Calculated properties

[r2SCAN with the gap of HSE06, with independent particles] YScO3 [Ibca]: 365 nm k value of the film = 0.00, optical constant n of the film at a wavelength of 365 nm = 2.04
[r2SCAN, with independent particles] Sc₄Te₄Se [C2/m, No. 12]: 365 nm k value of the film = 1.43, optical constant n of the film at a wavelength of 365 nm = 2.81
[r2SCAN with the gap of HSE06, with independent particles] Zr₂TiIr₃BiSb₂ [I-4m2, No. 119]: 365 nm k value of the film = 2.66, optical constant n of the film at a wavelength of 365 nm = 4.19
[r2SCAN with the gap of HSE06, with independent particles] La₈Ge₁₀Si₈O₁₃ [P-3m1, No. 164]: 365 nm k value of the film = 1.31, optical constant n of the film at a wavelength of 365 nm = 3.60
[r2SCAN, with independent particles] LaRu₂RhB₂ [Cccm, No. 66]: 365 nm k value of the film = 2.81, optical constant n of the film at a wavelength of 365 nm = 3.08
[r2SCAN+rVV10, with independent particles] Li₆Cd₅SnSb₄ [I-4, No. 82]: 365 nm k value of the film = 2.69, optical constant n of the film at a wavelength of 365 nm = 3.28
[r2SCAN, with independent particles] Nb₃MoN₄ [P-6m2, No. 187]: 365 nm k value of the film = 2.30, optical constant n of the film at a wavelength of 365 nm = 3.94
[r2SCAN, with independent particles] TaNi₂Zn [Fm-3m, No. 225]: 365 nm k value of the film = 2.58, optical constant n of the film at a wavelength of 365 nm = 3.45
[r2SCAN with the gap of HSE06, with independent particles] Sc₃Ni₂AuSnSb₂ [P3m1, No. 156]: 365 nm k value of the film = 2.38, optical constant n of the film at a wavelength of 365 nm = 3.30
[r2SCAN with the gap of HSE06, with independent particles] M'-type yttrium tantalate: 365 nm k value of the film = 0.00, optical constant n of the film at a wavelength of 365 nm = 2.13
[r2SCAN+rVV10 with the gap of HSE06, with independent particles] Sb4TeSe5 [P21/m]: 365 nm k value of the film = 3.45, optical constant n of the film at a wavelength of 365 nm = 3.46
[r2SCAN, with independent particles] Ti₅Re₈Cu [P4/mmm, No. 123]: 365 nm k value of the film = 3.51, optical constant n of the film at a wavelength of 365 nm = 4.04